Computed values

crystal & space group & case & functional & remark & result \\
\hline
zinc-blende aluminum monophosphide & - & neutral missing Al atom, 54-atom host supercell & PBE0 & - & calculated gap between filled and empty levels 1.779 eV; net spin moment of the cell 3 μB; largest spin moment on one atom 0.301 μB \\
PtPdSe2S2 & P-1 & neutral S vacancy (next to 2 Pt and 1 S), 24-atom cell & TPSS & - & calculated gap between filled and empty levels 0.194 eV \\
SnSi2Ge3 & P1 & neutral Ge-on-Sn antisite (site 2 of 2), 24-atom cell & PBE & - & calculated gap between filled and empty levels 0.105 eV \\
Li$_{6}$O$_{2}$ClBr & P4/mmm & Ni at the Li position (site 2 of 3), 1 of 18 replaced & PBE0 & - & calculated gap between filled and empty levels 4.035 eV; net spin moment of the cell 1 μB; largest spin moment on one atom 0.819 μB \\
Ge$_{3}$Si$_{5}$ & Amm2 & neutral missing Si atom (next to 4 Si), biaxial ε$_{∥}$ = +4.5% on (001), 32 atoms/cell & PBEsol & - & calculated gap between filled and empty levels 0.000 eV \\
In3PAs2 & P3m1 & C substituting for P, 1 in 4 & PBE+D3(BJ) & - & calculated gap between filled and empty levels 0.000 eV \\
In$_{3}$Ga$_{3}$P$_{2}$As$_{4}$ & P2 & Si at the P position, 1 of 4 replaced & SCAN & - & calculated gap between filled and empty levels 0.000 eV \\
NaCl-type stannous selenide & - & neutral O interstitial defect, 32-atom host supercell & vdW-DF-cx & - & calculated gap between filled and empty levels 0.000 eV \\
MgCo2S4 & Fd-3m & neutral Cu interstitial, 28-atom cell & PBE & doubtful: the moment doesn't fit the electron count, so bands are partly filled on this k-mesh & calculated gap between filled and empty levels 0.000 eV \\
SnSi3 & P3m1 & neutral Si vacancy (next to 4 Si), 36-atom cell & HSE06 & - & calculated gap between filled and empty levels 0.000 eV; largest spin moment on one atom 0.000 μB \\
ScBiAl2O6 & R3 & Ge substituting for Bi, 1 in 4 & PBEsol0 & - & calculated gap between filled and empty levels 2.244 eV; net spin moment of the cell 1 μB; largest spin moment on one atom 0.335 μB \\
Al$_{4}$P$_{3}$As & Pm & neutral P self-interstitial, 32-atom host supercell & WC & - & calculated gap between filled and empty levels 0.000 eV \\